Simulation summary

A substitutional vanadium impurity at the germanium site in rutile germanium(IV) oxide (spin-polarized, total moment 1 μB at charge state 0 and 2 μB at charge state -1) was studied in r²SCAN (remark: such barriers missed their lab check, and real ones can be far lower), where its classical activation energy for electron capture at charge 0, from the CC diagram equals 0.07 eV, its Eb (Marcus), electron capture, q = 0 equals 0.07 eV, its classical hole trapping barrier from configuration-coordinate potential energy curves, defect charge -1 before capture equals 0.63 eV and its non-radiative hole-capture barrier by Marcus theory, starting from charge state -1 equals 0.61 eV.
Within LC-ωPBE-D3(BJ)/SMD//B3LYP-D4, the aqueous cleavage of the Ti-O bond of TiF3-OSi(OH)3 (a cluster model of a silicate of Ti) by H3PO4 (3 further explicit waters, etchant at 1 mol/L, a path on which the metal first binds the new group) (remark: this method missed its lab check; the metal has fewer neighbors than in many solids, so may react far more easily than its film; the metal may hold too few waters; ωB97M-V's barriers on metals are below measured ones; forms with a further bridge, which can be much lower, were left out) is found to have an overall free-energy barrier ΔG‡ (25 °C, largest climb from the reactants or any earlier minimum) of 47.3 kJ mol⁻¹ and a log₁₀(k_TST/s⁻¹) per bond (25 °C, [etchant] = 1 M) of 4.5.
The reaction Ge-H* + Ti(OiPr)4 → Ge-OiPr* + TiH(OiPr)3 (ligand's swap with surface hydrogen) on H-covered Ge(100)-(2×1) at 1 ML (one H per dimer atom) (lateral cell area of 1.28 nm²) was studied in r2SCAN+rVV10 (remark: crowded by its periodic images), where its zero-point correction to Ea from the adsorbed state equals -0.03 eV and its ZPE correction to the apparent activation barrier, measured from the separated reactants equals -0.02 eV.
Within HSE06 on r2SCAN geometries, an O atom (bonded to 2 In and 2 Zn; 2.68 Å from the defect) at an O vacancy (charge 0; the missing O was bonded to 2 In and 2 Zn; nearest metals In at 1.6 Å, Zn at 1.8 Å, In at 2.3 Å, Zn at 2.5 Å and Zn at 3.4 Å) in In-Ga-Zn oxide (amorphous, 2:1:3 metal atomic ratio) (remark: such values missed their lab check; a learned potential made the glass) is found to have a ¹⁷O quadrupolar coupling constant C_Q of -1.36 MHz.